DFT results

According to RPBE-D3//r2SCAN+rVV10, dimethylaluminum chloride (DMAC) adsorbed on F-terminated Si(111) with one F per outermost Si atom (undissociated, 0.87 molecules/nm²) (remark: not checked against measurements; an idealized termination; counts from the monomer, though the vapour can be largely dimers; at best metastable, as a reacted form is lower in r2SCAN+rVV10) has an E_ad (negative values indicate attraction to the surface) of -0.24 eV.

According to r2SCAN+rVV10, benzene adsorbed on α-cristobalite SiO2(101) with 2.4 OSiMe3 and 2.4 OH per nm² (undissociated, 0.61 molecules/nm²) (remark: not checked against measurements; one of several forms of this termination) has an E_ad (negative values indicate attraction to the surface) of -0.49 eV.

At the RPBE-D3//r2SCAN+rVV10 level, HexSH adsorbed on β-Si3N4(0001) with 6.0 NH2 and 6.0 NH per nm² (coverage 0.67 per nm², intact) (remark: not checked against measurements) shows an E_ad (negative values indicate attraction to the surface) of -0.65 eV.

According to r2SCAN+rVV10, In(NMe2)3 adsorbed on bare bixbyite In2O3(111) (undissociated, 0.56 molecules/nm²) (remark: not checked against measurements; counts from the monomer, though the vapour can be largely dimers) has an E_ad (negative values indicate attraction to the surface) of -4.04 eV.

At the r2SCAN+rVV10//rev-vdW-DF2 level, CH₃NC(CH₃)NCH₂(ads) on Ru(101̄5) (remark: the same calculation in rev-vdW-DF2 missed its lab check) shows an adsorption energy, with more negative values meaning stronger binding of -4.12 eV and a ΔE_f (vs. CH₄(g), NH₃(g), H₂(g)) of 2.80 eV.

According to RPBE-D3//r2SCAN+rVV10, OsCp2 adsorbed on hydroxylated α-Al2O3(0001), with 15.3 bridging OH per nm² (coverage 0.73 per nm², intact) (remark: not checked against measurements) has an E_ad (negative values indicate attraction to the surface) of -0.90 eV.

According to RPBE//rev-vdW-DF2, CH₂NH(ads) on Mo(111) (remark: the same calculation in rev-vdW-DF2 missed its lab check) has an adsorption energy, with more negative values meaning stronger binding of -1.61 eV and a ΔE_f (vs. CH₄(g), NH₃(g), H₂(g)) of 0.85 eV.

At the vdW-DF2 level, HCl adsorbed on bare Cu(100) (coverage 0.99 per nm², intact) (remark: the same calculation in r2SCAN+rVV10 missed its lab check; at best metastable, as a reacted form is lower in r2SCAN+rVV10) shows an E_ad (negative values indicate attraction to the surface) of -0.17 eV.

According to RPBE//rev-vdW-DF2, I atom adsorbed on the Al-terminated Al₃Ti(110) surface (remark: the same calculation in rev-vdW-DF2 missed its lab check) has an adsorption energy, with more negative values meaning stronger binding of -2.30 eV and a formation energy relative to HI(g) and H₂(g) of -1.27 eV.

According to RPBE-D3//r2SCAN+rVV10, SF₆ on the clean bixbyite Y₂O₃(111) surface (undissociated, 0.52 molecules/nm²) (remark: not checked against measurements; at best metastable, as a reacted form is lower in r2SCAN+rVV10) has an E_ad (negative values indicate attraction to the surface) of -0.28 eV.

At the HSE06-D3//r2SCAN+rVV10 level, N₂H₄ on hydroxylated anatase TiO₂(001) with 4.7 terminal OH per nm² (undissociated, 0.78 molecules/nm²) (remark: not checked against measurements; the real surface's reconstruction is left out) shows an E_ad (negative values indicate attraction to the surface) of -1.04 eV.

According to RPBE//rev-vdW-DF2, SiHI3 adsorbed on Si-terminated tetragonal MoSi2(112) (remark: the same calculation in rev-vdW-DF2 missed its lab check; a pose with a barely broken bond is lower; some starts fell apart, so it may be short-lived) has an adsorption energy, with more negative values meaning stronger binding of 0.30 eV and a ΔE_f (vs. HI(g), SiH₄(g), H₂(g)) of -1.50 eV.

According to RPBE-D3//r2SCAN+rVV10, Hf(OtBu)4 adsorbed on amorphous HfO2 with 6.7 OH per nm² (coverage 0.42 per nm², intact) (remark: not checked against measurements; one small patch, and a learned potential made the glass) has an E_ad (negative values indicate attraction to the surface) of -1.84 eV.

According to rev-vdW-DF2, CuCl adsorbed on Al-terminated θ-CuAl2(001) precovered with 15.7 Al per nm² (simulation cell of 1.46 nm² in the surface plane) (remark: this method missed its lab check on clean surfaces; the surface itself rearranges; an adsorbed state may be short-lived; it may split as it lands) has an adsorption energy, with more negative values meaning stronger binding of -3.52 eV.

At the rev-vdW-DF2//r2SCAN+rVV10 level, HF on the AlN(0001) surface with 3/4 ML NH₂ and 1/4 ML NH₃ on the top Al atoms (undissociated, 1.00 molecules/nm²) (remark: not checked against measurements; the slab has an unscreened polarization field; at best metastable, as a reacted form is lower in r2SCAN+rVV10) shows an E_ad (negative values indicate attraction to the surface) of -0.40 eV.

At the rev-vdW-DF2 level, CO(ads) on Ir(211) (remark: this method missed its lab check) shows an adsorption energy, with more negative values meaning stronger binding of -2.45 eV and a ΔE_f (vs. CH₄(g), H₂O(g), H₂(g)) of 0.30 eV.